First-principles data

Compound  Symmetry  Method  Result
C12H15ClN2O2S  P-1  r²SCAN+rVV10  bulk elastic modulus 14 GPa
manganese iron tungsten oxide Mn2FeWO6  P1, No. 1  r²SCAN+U  shear modulus μ 52.8 GPa; tensile modulus 142 GPa; ν 0.34; ρ_calc 6.53 g/cm^3; bulk modulus of elasticity 144 GPa; universal anisotropy factor AU 0.33
Zr6NiAu2 intermetallic  P-62m, No. 189  r2SCAN  Drude plasma energy ħΩ_p 2.96 eV; Fermi velocity vF (rms) 2.24 ×10⁵ m/s; electrical resistivity times electron MFP 14.4 ×10⁻¹⁶ Ω m²; minimum unscreened plasma frequency 2.19 eV; Drude plasma energy (maximum over directions) 4.07 eV; best-axis ρλ 8.00 ×10⁻¹⁶ Ω m²
YZnAl intermetallic  Pnma, No. 62  r2SCAN  shear modulus μ 57.7 GPa; tensile modulus 138 GPa; ν 0.20; ρ_calc 4.92 g/cm^3; bulk modulus of elasticity 75.3 GPa; universal anisotropy factor AU 0.18
rubidium gallium sulfide RbGa3S5  P2_1/c, No. 14  r²SCAN+rVV10  ΔE(VB1–VB2) 0.00 eV
manganese nickel arsenide MnNiAs6  C2/m, No. 12  r2SCAN  largest sphere-integrated spin magnetisation 2.73 μB; average spin splitting in the highest 1 eV of occupied states 0.121 eV; avg. spin splitting (CBM to CBM + 1 eV) 0.085 eV; energy difference E_non-AM − EAM between the most stable non-altermagnetic and altermagnetic orders 20 meV per magnetic atom
CuAg7Zn4 intermetallic  P-1, No. 2  r2SCAN  Drude plasma energy ħΩ_p 7.57 eV; Fermi velocity vF (rms) 11.7 ×10⁵ m/s; electrical resistivity times electron MFP 10.5 ×10⁻¹⁶ Ω m²; minimum unscreened plasma frequency 7.07 eV; Drude plasma energy (maximum over directions) 7.93 eV; best-axis ρλ 9.40 ×10⁻¹⁶ Ω m²
Sc4RhGa12 intermetallic  Im-3m, No. 229  r2SCAN  4p orbital population per Ga atom (occupied states) 2.1; Ga 4p-band center vs. EF (occupied states) -3.72 eV
YRuCu intermetallic  Imma, No. 74  r2SCAN  nearest-neighbour Cu–Cu distance 2.54 Å; nearest-neighbour Ru–Ru distance 2.57 Å; nearest-neighbour Y–Ru distance 3.02 Å
barium copper scandium oxide Ba4Cu3ScO9  Pm-3n, No. 223  r2SCAN  lightness (L*) 35; redness (a*) 2; color parameter b* -8; C* (CIELAB color) 9
potassium europium palladium oxide KEuPdO3  C2/m, No. 12  r2SCAN  shear modulus μ 46.0 GPa; tensile modulus 116 GPa; ν 0.26; ρ_calc 6.28 g/cm^3; bulk modulus of elasticity 70.7 GPa; universal anisotropy factor AU 1.8
Al2Ir2NiCrTi2  P-4m2, No. 115  r2SCAN  N(EF) including spin-orbit coupling 0.50 per eV per atom; atomisation energy per atom including spin-orbit effects 5.46 eV/atom
YIn2PuSe4  P2/m  r²SCAN+rVV10  nearest-neighbour Y–Se distance 2.87 Å; nearest-neighbour Pu–Se distance 2.92 Å; nearest-neighbour In–Se distance 3.23 Å
CaIrIn6 intermetallic  P4/mmm, No. 123  r2SCAN  cell volume per atom 25.1 Å³/atom
silver iron zirconium fluoride AgFeZr2F11  C2/m, No. 12  HSE06  calculated smallest direct gap 3.89 eV
ordered Sr2MgW0.6Mo0.4O6  I4/m, No. 87  r2SCAN  nearest-neighbour Mo–O distance 1.91 Å; nearest-neighbour W–O distance 1.92 Å; nearest-neighbour Mg–O distance 2.06 Å; nearest-neighbour Sr–O distance 2.61 Å
C15H14N4O6  P-1, No. 2  r²SCAN+rVV10  avg. Bader charge (C) 0.26 e; avg. Bader charge (H) 0.11 e; avg. Bader charge (O) -0.73 e; avg. Bader charge (N) -0.26 e
ZrCsPS5  P-1, No. 2  r²SCAN+rVV10  bulk elastic modulus 13 GPa
rubidium lanthanum neodymium telluride Rb3La2NdTe6  C2/m, No. 12  r²SCAN+rVV10  ΔE(VB1–VB2) 0.00 eV
barium iridium phosphide BaIr2P2  C2/c, No. 15  r2SCAN  (ρλ)_max (worst transport axis) 58.7 ×10⁻¹⁶ Ω m²
Hf2Ni3AgAl2 intermetallic  P3m1, No. 156  r2SCAN  reflectance dip wavelength 670 nm; reflectivity at the bottom of the spectral dip 39 %
nickel boride Ni3B  I-4, No. 82  r2SCAN  interband imaginary permittivity ε″ at 0.5 eV 125; interband imaginary permittivity ε″ at 0.75 eV 85; interband imaginary permittivity ε″ at 1 eV 55; interband imaginary permittivity ε″ at 1.25 eV 36; interband imaginary permittivity ε″ at 1.5 eV 25; interband imaginary permittivity ε″ at 2 eV 16
calcium silver bismuth fluoride CaAgBiF6  P4_2nm, No. 102  r2SCAN  formation energy -2.75 eV/atom
SnAg2BaSe2S2  C2, No. 5  r²SCAN+rVV10  elastic tensor component C11 73.1 GPa; elastic tensor component C12 24.4 GPa; elastic tensor component C13 33.6 GPa; elastic tensor component C22 49.5 GPa; elastic tensor component C23 26.8 GPa; elastic tensor component C33 73.6 GPa
Nb7Rh  R-3m  r2SCAN  shear modulus μ 64.0 GPa; tensile modulus 173 GPa; ν 0.35; ρ_calc 8.99 g/cm^3; bulk modulus of elasticity 190 GPa; universal anisotropy factor AU 0.20
ordered In0.2Ga0.8  I4/mmm, No. 139  r2SCAN  cell volume per atom 20.4 Å³/atom
Cs3LaEr2Se6  C2/m  r²SCAN+rVV10  me* (DOS) 1.2 m_0; conduction band effective density of states Nc at 300 K 3.3e+19 cm⁻³; energy separation to the next conduction band 0.46 eV; hole effective mass 0.91 m_0; hole DOS mass mdh 1.6 m_0; effective DOS Nv (T = 300 K) 5.3e+19 cm⁻³
erbium nickel germanide ErNiGe3  Cmmm, No. 65  r2SCAN  mean Bader atomic volume of erbium 15.9 Å^3; mean Bader atomic volume of nickel 13.9 Å^3; mean Bader atomic volume of germanium 19.3 Å^3
uranium tungsten oxide UWO5  P222_1, No. 17  r²SCAN+U  formation energy -2.82 eV/atom
Sr4PCl5  Immm, No. 71  r²SCAN+rVV10  cell volume per atom 29.9 Å³/atom
calcium magnesium ruthenium hydride CaMg2RuH8  P-3m1, No. 164  r2SCAN  formation energy -0.47 eV/atom
C8H5F  P21/c  r²SCAN+rVV10 shifted to the HSE06 gap  static index of refraction (electronic only) 1.81; high-frequency dielectric constant 3.26; refractive index n (λ = 589 nm) 1.87; birefringence in the long-wavelength limit 0.437; optical anisotropy Δn (589 nm) 0.501; νd 17